Computed values

bond scission of adsorbed MoCl4 that gives MoCl3* and Cl* on molybdenum (321) | rev-vdW-DF2 (remark: it probably has a faster way to split; a reactant or product has no intact minimum; further bonds break past the saddle) | d(Mo–Cl) at the transition state for the bond being cleaved 2.65 Å | absolute value of the transition-state imaginary frequency, frozen slab 36 cm^-1 | net Bader charge of the adsorbate at the transition state -1.73 e | ZPE(TS) − ZPE(reactant state) -0.01 eV
the reaction MoOCl4* + SiH3* → MoOCl3* + SiH3Cl* on Si-terminated Mo3Si(110) | rev-vdW-DF2 (remark: further bonds break past the saddle) | d(Mo–Cl) at the transition state for the bond being cleaved 2.83 Å | TS Cl···Si distance (bond formation) 2.59 Å | absolute value of the transition-state imaginary frequency, frozen slab 181 cm^-1 | net Bader charge of the adsorbate at the transition state -1.70 e | ZPE(TS) − ZPE(reactant state) 0.00 eV